Calculated properties

At the GGA-PBE level, tetragonal ordered SnZr0.5Ti0.5O3 (#99) shows a ΔE_f of -2.4 eV per atom.
According to PET-OMAD-S (machine-learned potential), TaNbCN (P3m1) has a V/N of 13 A^3/atom.
According to optB88-vdW, orthorhombic ordered TlCl0.5I0.5 (#38) (under biaxial strain of -1.6% in the (001) plane) has a theoretical E_g of 1.4 eV.
According to r²SCAN, monoclinic Se (#12) (at a pressure of 1.5 GPa) has a maximum first-shell bond length around selenium of 3.091 Å and a relative volume variation of -2.566 %.
According to GGA-PBEsol, tetragonal Ba2RuPbO6 (#123) (ε_[100] = +2.4%, uniaxial) has a V/N of 15 A^3/atom.
According to GGA-PBEsol, an isolated sheet of ordered HfS1.5Se0.5 has a valence band maximum below the vacuum level of 5.9 eV.
At the DFT-LDA level, monoclinic Ge2CO6 (#5) shows a V/N of 11 A^3/atom.
At the PBE+D3(BJ) level, In2TeSe (R3m) shows a ΔE_f of -0.4 eV per atom.
At the SevenNet-l3i5+D3(BJ) (machine-learned potential) level, KNaFeF4 (I4mm) (+1% uniaxial strain along [001]) shows a V/N of 15 A^3/atom.
At the GGA-PBEsol level, rhombohedral ordered Hg0.4Mg0.6S0.4Se0.6 (#160) shows a ΔE_f of -0.8 eV per atom.
At the r²SCAN level, orthorhombic Ti2CN (#25) (ε_[010] = -0.8%, uniaxial) shows a maximum first-shell bond length around carbon of 2.178 Å and a strain averaged over the two transverse directions of 0.150 %.
Experimentally, unstrained TiO2 (anatase, I41/amd) has a band gap of 3.2 eV (bulk value). At the GW (G0W0@PBE) level, tetragonal TiO2 (#137) (same cell size and shape as HfO2) shows a theoretical E_g of 2.9 eV.